Computed values

| formula | system | functional | remark | formation energy E_f with respect to gaseous CH4, H2O and H2 [eV] |
|---|---|---|---|---|
| CH2OH on the Ru(0001) surface at a cod precoverage of 1.3 molecules nm⁻² | 1.59 nm² cell, cod: 1,5-cyclooctadiene | optB88-vdW//rev-vdW-DF2 | the same calculation in rev-vdW-DF2 missed its lab check on clean surfaces | 1.00 |